DFT results

clean Ru(0001), reaction HfCp(NMe2)3 → C11H22HfN3* + H* (by C-H scission; HfCp(NMe2)3 = (cyclopentadienyl)tris(dimethylamido)hafnium) at a full inhibitor layer of C6H6 (bound by C6H6 → C6H6*; 2.5 per nm²), slab cell with a surface area of 1.57 nm² / r²SCAN+rVV10 (remark: the inhibitors move aside, over an unknown barrier) / Bader partial charge on the reacting Ru atom in the transition-state structure: 0.06 e / Bader partial charge on the reacting C atom in the transition-state structure: 0.31 e / Bader partial charge on the reacting H atom in the transition-state structure: -0.13 e